DFT results

MACE-MPA-0 (machine-learned potential) run on monoclinic Sr₂Ni₂CP₂ (C2/m) finished: lowest ω_opt(Γ) (< 0 if imaginary) = 33.14 cm⁻¹
HSE run on AgTlMnTe2 (F222), at 2 GPa finished: volume per atom = 27.9 A^3/atom